Relaxed structures from a DFT study of an adlayer of cod on Rh(100)

They can include metastable forms and reference structures, such as a clean host or a free molecule. Learned potentials proposed many of the starting structures, and made any amorphous part.

A slab (C56H84Rh125), relaxed in rev-vdW-DF2 with the first 75 atoms held:
265
Lattice="13.4753 0 0 0 13.4753 0 0 0 27.5" pbc="T T F"
Rh 0 0 6
Rh 2.695 0 6
Rh 5.39 0 6
Rh 8.085 0 6
Rh 10.78 0 6
Rh 0 2.695 6
Rh 2.695 2.695 6
Rh 5.39 2.695 6
Rh 8.085 2.695 6
Rh 10.78 2.695 6
Rh 0 5.39 6
Rh 2.695 5.39 6
Rh 5.39 5.39 6
Rh 8.085 5.39 6
Rh 10.78 5.39 6
Rh 0 8.085 6
Rh 2.695 8.085 6
Rh 5.39 8.085 6
Rh 8.085 8.085 6
Rh 10.78 8.085 6
Rh 0 10.78 6
Rh 2.695 10.78 6
Rh 5.39 10.78 6
Rh 8.085 10.78 6
Rh 10.78 10.78 6
Rh 1.348 1.348 7.906
Rh 4.043 1.348 7.906
Rh 6.738 1.348 7.906
Rh 9.433 1.348 7.906
Rh 12.128 1.348 7.906
Rh 1.348 4.043 7.906
Rh 4.043 4.043 7.906
Rh 6.738 4.043 7.906
Rh 9.433 4.043 7.906
Rh 12.128 4.043 7.906
Rh 1.348 6.738 7.906
Rh 4.043 6.738 7.906
Rh 6.738 6.738 7.906
Rh 9.433 6.738 7.906
Rh 12.128 6.738 7.906
Rh 1.348 9.433 7.906
Rh 4.043 9.433 7.906
Rh 6.738 9.433 7.906
Rh 9.433 9.433 7.906
Rh 12.128 9.433 7.906
Rh 1.348 12.128 7.906
Rh 4.043 12.128 7.906
Rh 6.738 12.128 7.906
Rh 9.433 12.128 7.906
Rh 12.128 12.128 7.906
Rh 0 0 9.811
Rh 2.695 0 9.811
Rh 5.39 0 9.811
Rh 8.085 0 9.811
Rh 10.78 0 9.811
Rh 0 2.695 9.811
Rh 2.695 2.695 9.811
Rh 5.39 2.695 9.811
Rh 8.085 2.695 9.811
Rh 10.78 2.695 9.811
Rh 0 5.39 9.811
Rh 2.695 5.39 9.811
Rh 5.39 5.39 9.811
Rh 8.085 5.39 9.811
Rh 10.78 5.39 9.811
Rh 0 8.085 9.811
Rh 2.695 8.085 9.811
Rh 5.39 8.085 9.811
Rh 8.085 8.085 9.811
Rh 10.78 8.085 9.811
Rh 0 10.78 9.811
Rh 2.695 10.78 9.811
Rh 5.39 10.78 9.811
Rh 8.085 10.78 9.811
Rh 10.78 10.78 9.811
Rh 1.361 1.349 11.711
Rh 4.048 1.338 11.714
Rh 6.748 1.327 11.738
Rh 9.414 1.334 11.75
Rh 12.116 1.351 11.716
Rh 6.736 4.035 11.713
Rh 9.435 4.037 11.719
Rh 1.357 4.061 11.725
Rh 4.028 4.05 11.722
Rh 12.14 4.051 11.725
Rh 1.345 6.746 11.711
Rh 4.033 6.717 11.721
Rh 6.756 6.736 11.744
Rh 9.424 6.734 11.736
Rh 12.13 6.741 11.721
Rh 4.039 9.42 11.714
Rh 6.755 9.416 11.742
Rh 12.115 9.442 11.74
Rh 1.341 9.46 11.741
Rh 4.043 12.122 11.745
Rh 12.127 12.14 11.74
Rh 9.438 9.448 11.762
Rh 1.347 12.125 11.754
Rh 6.728 12.1 11.764
Rh 9.416 12.134 11.755
Rh 10.767 0.021 13.548
Rh 2.698 2.687 13.524
Rh 5.388 2.68 13.508
Rh 10.774 2.691 13.535
Rh 0.002 5.418 13.537
Rh 5.373 5.367 13.524
Rh 10.784 5.366 13.54
Rh 5.406 8.035 13.536
Rh 2.668 8.077 13.512
Rh 13.473 8.094 13.538
Rh 2.706 13.474 13.542
Rh 5.38 0.015 13.623
Rh 0.027 0.072 13.584
Rh 8.092 2.706 13.603
Rh 13.473 2.721 13.575
Rh 8.04 5.33 13.618
Rh 10.789 8.032 13.612
Rh 5.334 10.662 13.632
Rh 8.086 10.757 13.582
Rh 13.45 10.788 13.62
Rh 2.708 5.438 13.75
Rh 8.169 8.087 13.682
Rh 2.715 10.763 13.656
Rh 10.82 10.861 13.654
Rh 8.015 13.435 13.689
C 0.142 1.007 15.547
C 13.438 2.449 15.634
H 3.041 2.969 15.605
C 7.872 3.218 15.641
C 7.775 4.685 15.64
H 10.675 5.462 15.573
C 10.425 7.648 15.65
H 4.418 7.786 15.636
H 6.161 8.259 15.62
C 4.744 9.928 15.572
C 3.288 10.18 15.635
H 11.318 2.721 15.715
H 1.016 4.611 15.694
H 5.656 5.14 15.679
C 1.703 5.462 15.707
C 8.965 7.848 15.702
H 2.736 9.216 15.686
C 12.884 10.837 15.664
H 7.313 11.101 15.704
C 11.428 11.092 15.688
C 7.186 13.248 15.706
C 5.717 13.367 15.696
H 12.685 0.479 15.773
H 6.894 2.731 15.795
C 3.087 5.122 15.8
H 8.435 6.904 15.845
H 12.959 8.698 15.819
H 5.229 12.391 15.814
H 1.689 13.025 15.914
H 0.875 2.934 15.994
H 8.706 5.109 16.033
C 5.153 8.535 16.012
H 10.852 10.199 15.966
H 13.455 11.72 15.987
H 7.675 0.655 16.134
H 12.083 6.373 16.146
H 10.965 8.494 16.088
H 5.321 10.67 16.138
H 2.161 1.22 16.201
H 4.543 3.6 16.246
H 3.718 5.921 16.214
C 10.988 6.354 16.199
H 0.27 7.002 16.197
H 10.148 12.823 16.163
C 1.334 0.505 16.323
H 4.022 1.066 16.283
H 9.316 1.701 16.281
C 12.209 2.944 16.346
C 3.462 3.758 16.286
C 6.564 5.295 16.314
H 8.751 11.891 16.334
C 7.665 11.956 16.332
H 12.247 4.039 16.446
H 6.684 6.383 16.384
H 0.946 9.492 16.381
C 13.331 9.582 16.378
H 7.493 9.214 16.529
C 5.046 0.878 16.632
H 5.565 1.846 16.622
C 8.935 2.689 16.589
H 9.784 3.38 16.555
C 1.187 6.556 16.598
H 3.293 12.111 16.579
C 11.013 12.268 16.562
H 11.831 12.99 16.591
H 1.92 7.367 16.708
C 8.508 8.86 16.739
H 9.149 9.751 16.71
C 2.852 11.117 16.748
H 1.765 11.25 16.732
H 11.69 1.218 17.549
H 1.805 3.253 17.539
H 5.952 3.658 17.607
H 9.455 5.747 17.603
C 10.52 6.011 17.64
C 5.209 8.4 17.566
C 11.981 2.265 17.727
C 2.866 3.49 17.686
C 6.245 4.714 17.721
H 11.703 9.251 17.748
H 6.07 11.422 17.694
C 1.019 0.289 17.829
H 0.271 4.997 17.794
H 5.829 7.531 17.822
C 12.773 9.481 17.821
C 7.127 11.716 17.773
H 0.177 13.058 17.88
H 7.424 2.11 18.002
C 8.413 2.583 18.048
H 11.051 5.102 17.967
C 0.862 5.912 17.983
H 5.728 9.285 17.965
C 10.762 11.841 18.04
C 4.955 0.355 18.098
H 3.326 2.579 18.095
H 5.361 5.245 18.107
H 8.009 7.261 18.096
H 10.165 10.913 18.057
H 4.508 12.828 18.066
H 11.118 2.748 18.209
C 3.863 8.231 18.194
C 8.498 8.246 18.171
C 3.265 10.653 18.176
H 7.665 10.858 18.201
H 13.24 8.606 18.301
H 4.343 10.834 18.312
H 1.876 13.23 18.269
H 3.573 7.201 18.399
H 0.199 6.594 18.537
C 2.994 9.212 18.469
H 10.147 12.618 18.521
H 4.236 0.987 18.644
H 9.053 1.868 18.592
C 10.702 7.101 18.648
C 0.728 1.487 18.697
C 13.149 2.317 18.668
C 2.925 4.578 18.722
C 7.366 4.787 18.715
C 12.929 10.677 18.709
C 7.208 12.872 18.721
C 8.324 3.857 18.838
H 7.845 8.863 18.81
C 12.034 11.67 18.832
C 6.241 0.311 18.874
C 2.044 5.583 18.86
C 9.822 8.09 18.861
H 2.021 8.948 18.898
H 2.748 11.299 18.906
H 11.632 7.102 19.224
H 0.364 10.737 19.317
H 8.113 12.962 19.331
H 13.146 3.139 19.394
H 7.408 5.665 19.367
H 1.485 1.701 19.46
H 3.727 4.511 19.464
H 12.266 12.48 19.532
H 6.39 1.104 19.614
H 9.112 4.031 19.58
H 10.081 8.857 19.6
H 2.197 6.259 19.709

A slab (C64H96Rh125), relaxed in rev-vdW-DF2 with the first 75 atoms held:
285
Lattice="13.4753 0 0 0 13.4753 0 0 0 27.5" pbc="T T F"
Rh 0 0 6
Rh 2.695 0 6
Rh 5.39 0 6
Rh 8.085 0 6
Rh 10.78 0 6
Rh 0 2.695 6
Rh 2.695 2.695 6
Rh 5.39 2.695 6
Rh 8.085 2.695 6
Rh 10.78 2.695 6
Rh 0 5.39 6
Rh 2.695 5.39 6
Rh 5.39 5.39 6
Rh 8.085 5.39 6
Rh 10.78 5.39 6
Rh 0 8.085 6
Rh 2.695 8.085 6
Rh 5.39 8.085 6
Rh 8.085 8.085 6
Rh 10.78 8.085 6
Rh 0 10.78 6
Rh 2.695 10.78 6
Rh 5.39 10.78 6
Rh 8.085 10.78 6
Rh 10.78 10.78 6
Rh 1.348 1.348 7.906
Rh 4.043 1.348 7.906
Rh 6.738 1.348 7.906
Rh 9.433 1.348 7.906
Rh 12.128 1.348 7.906
Rh 1.348 4.043 7.906
Rh 4.043 4.043 7.906
Rh 6.738 4.043 7.906
Rh 9.433 4.043 7.906
Rh 12.128 4.043 7.906
Rh 1.348 6.738 7.906
Rh 4.043 6.738 7.906
Rh 6.738 6.738 7.906
Rh 9.433 6.738 7.906
Rh 12.128 6.738 7.906
Rh 1.348 9.433 7.906
Rh 4.043 9.433 7.906
Rh 6.738 9.433 7.906
Rh 9.433 9.433 7.906
Rh 12.128 9.433 7.906
Rh 1.348 12.128 7.906
Rh 4.043 12.128 7.906
Rh 6.738 12.128 7.906
Rh 9.433 12.128 7.906
Rh 12.128 12.128 7.906
Rh 0 0 9.811
Rh 2.695 0 9.811
Rh 5.39 0 9.811
Rh 8.085 0 9.811
Rh 10.78 0 9.811
Rh 0 2.695 9.811
Rh 2.695 2.695 9.811
Rh 5.39 2.695 9.811
Rh 8.085 2.695 9.811
Rh 10.78 2.695 9.811
Rh 0 5.39 9.811
Rh 2.695 5.39 9.811
Rh 5.39 5.39 9.811
Rh 8.085 5.39 9.811
Rh 10.78 5.39 9.811
Rh 0 8.085 9.811
Rh 2.695 8.085 9.811
Rh 5.39 8.085 9.811
Rh 8.085 8.085 9.811
Rh 10.78 8.085 9.811
Rh 0 10.78 9.811
Rh 2.695 10.78 9.811
Rh 5.39 10.78 9.811
Rh 8.085 10.78 9.811
Rh 10.78 10.78 9.811
Rh 1.349 1.348 11.711
Rh 4.071 1.353 11.717
Rh 1.328 4.031 11.69
Rh 4.052 4.033 11.697
Rh 12.109 4.014 11.731
Rh 1.377 6.738 11.737
Rh 6.722 6.72 11.741
Rh 9.424 6.742 11.739
Rh 12.113 6.734 11.713
Rh 4.036 6.75 11.72
Rh 1.331 9.4 11.72
Rh 4.033 9.43 11.699
Rh 6.746 9.43 11.702
Rh 12.101 9.425 11.743
Rh 1.34 12.129 11.715
Rh 6.747 12.13 11.707
Rh 9.449 12.134 11.742
Rh 12.148 12.128 11.739
Rh 4.023 12.154 11.714
Rh 9.432 1.344 11.766
Rh 12.136 1.332 11.758
Rh 6.768 1.375 11.75
Rh 6.758 4.042 11.789
Rh 9.404 4.056 11.79
Rh 9.446 9.444 11.771
Rh 2.705 2.698 13.468
Rh 0.009 5.34 13.482
Rh 2.664 5.402 13.545
Rh 5.379 8.108 13.521
Rh 2.641 10.753 13.544
Rh 5.36 10.765 13.478
Rh 8.091 10.769 13.538
Rh 13.46 10.778 13.522
Rh 5.417 13.464 13.533
Rh 0.039 2.66 13.641
Rh 10.783 2.745 13.635
Rh 5.299 5.383 13.592
Rh 10.74 5.39 13.555
Rh 13.451 7.989 13.582
Rh 8.065 8.098 13.56
Rh 2.742 13.462 13.559
Rh 10.799 13.457 13.556
Rh 0.127 0.009 13.681
Rh 8.139 2.614 13.712
Rh 5.373 2.736 13.652
Rh 7.997 5.49 13.735
Rh 10.808 8.057 13.726
Rh 2.754 8.152 13.706
Rh 10.799 10.736 13.716
Rh 8.037 13.417 13.675
H 2.358 1.012 15.189
H 3.023 4.333 15.203
H 11.465 5.942 15.164
C 4.053 4.804 15.335
H 0.109 9.854 15.323
H 7.226 11.425 15.293
C 1.276 0.713 15.47
H 9.646 4.314 15.493
C 11.49 7.06 15.489
C 12.94 7.373 15.527
C 2.187 10.302 15.532
C 10.705 12.252 15.494
C 7.262 12.534 15.511
H 9.657 12.508 15.548
C 5.88 13.025 15.504
C 0.519 1.992 15.597
C 10.079 3.307 15.596
C 5.011 3.696 15.564
H 1.22 6.116 15.573
C 7.833 7.866 15.602
H 5.89 8.814 15.641
H 3.841 12.52 15.621
H 11.448 0.791 15.685
H 9.502 1.29 15.742
C 9.028 2.279 15.684
H 6.378 6.337 15.673
C 7.472 6.439 15.699
H 4.926 11.129 15.747
C 2.649 8.931 15.77
C 10.967 10.872 15.816
H 0.459 11.57 15.769
H 1.143 4.042 15.867
H 5.963 4.14 15.888
H 4.673 6.724 15.942
H 8.852 8.082 15.928
H 1.828 8.222 15.934
C 0.773 10.534 15.935
H 12.649 13 15.916
H 5.848 0.539 15.956
H 13.013 1.761 16.015
H 2.851 11.027 16.003
H 13.211 5.331 16.119
H 13.072 8.32 16.058
H 7.208 9.867 16.134
H 12.012 10.697 16.059
C 4.783 12.178 16.086
C 11.61 13.267 16.132
H 3.726 2.074 16.229
C 0.302 6.273 16.179
C 6.849 8.834 16.213
H 5.43 1.806 16.341
H 7.171 3.104 16.334
H 11.951 4.03 16.262
C 4.003 5.947 16.335
H 3.011 6.407 16.294
C 1.183 3.099 16.424
H 7.321 1.401 16.505
C 4.667 2.557 16.515
H 2.25 2.887 16.517
H 9.031 10.177 16.454
C 11.182 3.338 16.632
H 2.066 12.526 16.565
H 8.755 0.091 16.716
C 7.864 2.33 16.659
H 11.662 2.364 16.719
H 9.124 5.488 16.653
H 7.633 4.624 16.76
C 8.062 5.622 16.837
H 4.349 8.069 16.808
H 10.355 9.092 16.761
H 4.318 9.797 16.772
C 10.077 10.141 16.784
C 8.038 12.748 16.814
C 1.411 13.375 16.767
C 10.877 6.98 16.91
H 9.823 7.254 16.915
C 3.682 8.915 16.887
H 8.638 11.857 16.952
H 0.447 12.959 17.077
H 10.892 5.914 17.165
H 0.687 9.015 17.421
C 0.529 10.094 17.395
C 0.808 6.483 17.625
H 12.955 10.274 17.638
C 4.546 12.253 17.613
H 2.725 1.357 17.742
H 13.179 4.004 17.71
H 1.706 5.865 17.72
H 1.18 7.509 17.675
H 6.053 7.525 17.703
C 6.537 8.507 17.681
H 12.272 8.454 17.736
C 11.381 13.424 17.661
H 10.304 0.071 17.839
C 0.616 3.416 17.813
H 5.425 5.222 17.753
C 4.43 5.686 17.797
H 3.52 11.91 17.78
H 11.84 0.902 17.949
H 4.564 13.324 17.877
H 6.553 0.311 18.024
C 1.981 0.61 18.029
C 4.767 2.801 18.046
H 9.868 4.416 17.987
H 5.825 9.25 18.041
C 10.742 3.763 18.068
C 11.559 7.71 18.097
C 7.312 13.002 18.149
C 8.04 2.547 18.207
H 5.711 3.341 18.21
H 1.336 4.113 18.258
C 7.904 6.013 18.349
H 4.556 6.666 18.275
C 10.14 10.658 18.266
H 7.975 3.625 18.38
C 3.185 8.9 18.37
H 9.405 11.463 18.397
H 4.899 1.813 18.518
H 11.536 4.375 18.517
H 2.565 8.011 18.549
C 1.368 10.673 18.483
H 6.854 5.867 18.644
H 10.79 8.265 18.639
C 7.697 8.478 18.603
C 5.421 11.494 18.555
C 11.937 12.383 18.576
H 2.528 13.324 18.596
H 7.14 2.131 18.669
C 3.563 4.863 18.688
C 3.699 3.538 18.785
C 13.432 6.242 18.836
C 11.423 11.176 18.834
C 6.684 11.831 18.809
H 8.075 13.404 18.826
C 0.385 2.381 18.858
H 8.46 5.252 18.915
C 8.343 7.344 18.882
H 9.794 9.84 18.904
C 2.496 10.116 18.933
C 0.979 1.193 18.976
C 9.207 2.062 19.011
C 10.407 2.642 18.99
H 4.086 8.719 18.98
H 0.997 11.566 18.99
C 12.241 6.798 19.066
H 7.987 9.414 19.075
H 4.97 10.67 19.106
H 12.849 12.669 19.102
H 2.843 5.382 19.328
H 3.056 2.971 19.465
H 11.95 10.533 19.549
H 0.379 5.582 19.602
H 9.169 7.347 19.599
H 7.265 11.277 19.551
H 9.04 1.251 19.726
H 11.187 2.265 19.655
H 13.19 2.698 19.664
H 2.976 10.584 19.799
H 0.742 0.592 19.861
H 11.718 6.565 20

A slab (C64H96Rh125), relaxed in rev-vdW-DF2 with the first 75 atoms held:
285
Lattice="13.4753 0 0 0 13.4753 0 0 0 27.5" pbc="T T F"
Rh 0 0 6
Rh 2.695 0 6
Rh 5.39 0 6
Rh 8.085 0 6
Rh 10.78 0 6
Rh 0 2.695 6
Rh 2.695 2.695 6
Rh 5.39 2.695 6
Rh 8.085 2.695 6
Rh 10.78 2.695 6
Rh 0 5.39 6
Rh 2.695 5.39 6
Rh 5.39 5.39 6
Rh 8.085 5.39 6
Rh 10.78 5.39 6
Rh 0 8.085 6
Rh 2.695 8.085 6
Rh 5.39 8.085 6
Rh 8.085 8.085 6
Rh 10.78 8.085 6
Rh 0 10.78 6
Rh 2.695 10.78 6
Rh 5.39 10.78 6
Rh 8.085 10.78 6
Rh 10.78 10.78 6
Rh 1.348 1.348 7.906
Rh 4.043 1.348 7.906
Rh 6.738 1.348 7.906
Rh 9.433 1.348 7.906
Rh 12.128 1.348 7.906
Rh 1.348 4.043 7.906
Rh 4.043 4.043 7.906
Rh 6.738 4.043 7.906
Rh 9.433 4.043 7.906
Rh 12.128 4.043 7.906
Rh 1.348 6.738 7.906
Rh 4.043 6.738 7.906
Rh 6.738 6.738 7.906
Rh 9.433 6.738 7.906
Rh 12.128 6.738 7.906
Rh 1.348 9.433 7.906
Rh 4.043 9.433 7.906
Rh 6.738 9.433 7.906
Rh 9.433 9.433 7.906
Rh 12.128 9.433 7.906
Rh 1.348 12.128 7.906
Rh 4.043 12.128 7.906
Rh 6.738 12.128 7.906
Rh 9.433 12.128 7.906
Rh 12.128 12.128 7.906
Rh 0 0 9.811
Rh 2.695 0 9.811
Rh 5.39 0 9.811
Rh 8.085 0 9.811
Rh 10.78 0 9.811
Rh 0 2.695 9.811
Rh 2.695 2.695 9.811
Rh 5.39 2.695 9.811
Rh 8.085 2.695 9.811
Rh 10.78 2.695 9.811
Rh 0 5.39 9.811
Rh 2.695 5.39 9.811
Rh 5.39 5.39 9.811
Rh 8.085 5.39 9.811
Rh 10.78 5.39 9.811
Rh 0 8.085 9.811
Rh 2.695 8.085 9.811
Rh 5.39 8.085 9.811
Rh 8.085 8.085 9.811
Rh 10.78 8.085 9.811
Rh 0 10.78 9.811
Rh 2.695 10.78 9.811
Rh 5.39 10.78 9.811
Rh 8.085 10.78 9.811
Rh 10.78 10.78 9.811
Rh 4.047 1.344 11.709
Rh 6.751 1.328 11.714
Rh 9.447 1.336 11.726
Rh 1.35 1.38 11.723
Rh 12.145 1.383 11.719
Rh 1.353 4.044 11.741
Rh 4.033 4.025 11.721
Rh 6.748 4.035 11.719
Rh 9.455 4.071 11.743
Rh 4.053 6.718 11.722
Rh 9.424 6.732 11.733
Rh 12.143 6.717 11.748
Rh 6.722 6.764 11.736
Rh 1.302 9.443 11.718
Rh 4.061 9.437 11.7
Rh 6.74 9.433 11.739
Rh 9.412 9.453 11.731
Rh 12.123 9.453 11.733
Rh 1.338 12.125 11.72
Rh 4.047 12.115 11.713
Rh 12.109 12.123 11.728
Rh 12.145 4.081 11.778
Rh 1.313 6.701 11.752
Rh 6.768 12.112 11.764
Rh 9.403 12.125 11.779
Rh 13.467 0.03 13.534
Rh 5.41 2.679 13.51
Rh 10.809 2.711 13.542
Rh 2.725 5.369 13.54
Rh 0.013 8.098 13.546
Rh 2.688 8.127 13.471
Rh 8.084 8.117 13.537
Rh 2.684 10.786 13.509
Rh 5.398 10.767 13.534
Rh 10.77 10.767 13.549
Rh 2.7 13.472 13.542
Rh 5.392 13.454 13.517
Rh 10.778 0.029 13.556
Rh 0.01 2.705 13.583
Rh 8.146 2.677 13.555
Rh 5.411 5.318 13.558
Rh 8.052 5.415 13.591
Rh 10.798 8.091 13.559
Rh 8.044 0.066 13.69
Rh 2.746 2.626 13.67
Rh 10.757 5.459 13.68
Rh 5.284 8.105 13.709
Rh 13.419 10.864 13.735
Rh 0.162 5.357 13.947
Rh 8.073 10.75 13.867
H 2.35 10.557 15.448
H 11.713 12.977 15.357
H 4.402 1.853 15.527
H 5.328 6.144 15.525
H 13.291 7.747 15.47
C 2.931 8.477 15.471
C 12.836 13.11 15.451
C 2.933 0.294 15.588
C 3.303 1.719 15.575
C 8.401 2.269 15.582
C 6.003 5.277 15.564
C 7.404 5.668 15.595
H 11.958 5.852 15.598
H 8.619 7.439 15.599
H 6.869 7.737 15.556
C 11.125 7.786 15.593
C 8.01 0.865 15.723
H 0.962 3.339 15.664
C 10.98 6.334 15.687
H 2.444 7.53 15.677
C 4.373 8.433 15.724
H 12.544 9.37 15.741
C 0.001 11.803 15.721
H 4.843 12.808 15.704
H 10.159 3.484 15.765
H 4.773 9.448 15.794
H 1.088 11.958 15.763
H 7.617 2.97 15.894
C 0.205 4.102 15.852
C 8.783 10.344 15.881
C 7.591 11.098 15.942
H 10.36 11.81 15.913
H 1.912 0.17 15.965
C 0.677 5.434 16.044
C 7.653 7.1 16.023
C 12.469 8.31 16.016
H 1.122 9.467 16.044
H 3.488 11.761 15.983
H 7.761 12.162 16.037
H 8.863 0.256 16.076
H 5.942 1.219 16.114
H 13.073 1.652 16.066
H 10.397 1.75 16.051
H 8.043 4.942 16.112
H 10.317 8.331 16.098
H 8.668 9.284 16.104
C 2.2 9.63 16.075
C 9.708 2.59 16.238
H 2.835 5.516 16.216
C 3.859 12.761 16.221
H 4.466 4.046 16.339
H 6.043 3.3 16.41
C 13.051 0.668 16.542
H 12.022 2.874 16.498
H 2.778 3.558 16.529
C 5.52 4.254 16.544
H 13.35 6.028 16.474
H 10.815 10.207 16.519
C 10.009 10.945 16.504
H 5.513 11.024 16.507
C 6.791 0.724 16.609
C 2.725 2.488 16.736
H 6.41 9.518 16.729
H 6.497 13.156 16.729
H 1.667 2.231 16.832
C 12.598 3.729 16.837
H 10.06 4.777 16.824
C 1.93 5.79 16.791
C 6.479 10.605 16.816
H 11.893 4.549 16.895
C 10.206 5.847 16.882
H 9.221 6.262 16.877
H 4.032 6.694 16.907
H 5.688 7.147 16.867
C 4.694 7.559 16.945
H 0.554 0.535 17.019
H 1.941 6.873 16.95
H 13.17 10.186 17.145
C 13.046 11.257 17.097
H 11.991 11.451 17.245
H 11.116 13.466 17.262
H 3.798 10.121 17.4
C 12.816 8.085 17.514
C 2.708 10.025 17.474
C 11.944 0.626 17.618
C 7.705 7.393 17.57
H 11.499 1.613 17.678
H 13.051 7.029 17.683
H 0.272 8.613 17.741
H 2.337 11.024 17.689
C 9.546 2.859 17.774
H 8.637 7.94 17.768
H 6.936 8.122 17.841
H 9.031 12.331 17.831
C 4.138 12.853 17.752
H 4.981 0.055 17.882
H 4.456 1.925 17.894
H 6.979 2.472 17.868
H 8.714 3.577 17.884
C 9.708 11.47 17.941
C 6.962 1.383 18.009
C 5.611 4.69 18.035
H 1.208 12.384 17.964
C 3.409 2.179 18.095
H 10.437 3.391 18.132
H 2.119 4.127 18.149
H 4.495 11.871 18.062
C 2.026 5.207 18.217
H 4.852 5.467 18.196
H 0.532 2.822 18.27
C 13.103 3.449 18.303
H 11.847 5.81 18.293
C 10.807 6.145 18.283
C 6.723 10.993 18.307
C 0.342 11.809 18.323
H 6.926 12.075 18.349
C 4.644 8.091 18.409
H 10.63 11.865 18.392
C 11.731 8.449 18.47
H 5.167 9.056 18.472
H 6.075 1.172 18.625
H 5.268 3.832 18.625
C 7.654 6.251 18.553
C 2.402 9.113 18.617
C 9.315 1.692 18.692
H 3.429 3.086 18.712
C 6.884 5.158 18.694
H 2.958 5.588 18.662
C 3.089 13.285 18.728
C 8.169 1.017 18.8
H 12.344 2.825 18.789
C 10.791 7.552 18.799
C 2.763 1.095 18.893
H 11.708 9.463 18.879
C 9.113 10.492 18.904
H 5.785 10.851 18.865
H 0.757 10.966 18.885
C 12.323 0.222 19.009
H 10.277 5.49 18.993
H 5.251 7.392 19.007
C 3.301 8.229 19.053
H 1.451 9.208 19.148
C 7.804 10.268 19.051
C 13.325 4.629 19.217
C 0.895 5.461 19.157
H 10.134 1.404 19.35
H 8.415 6.346 19.332
C 13.112 12.669 19.318
H 2.654 12.529 19.385
H 8.096 0.199 19.525
H 10.004 7.833 19.504
H 2.014 1.38 19.64
H 7.161 4.539 19.556
H 9.803 9.948 19.551
H 11.904 0.804 19.835
H 0.955 6.309 19.847
H 7.479 9.531 19.795
H 3.078 7.603 19.923
H 12.564 4.8 19.984
H 13.319 12.467 20.374
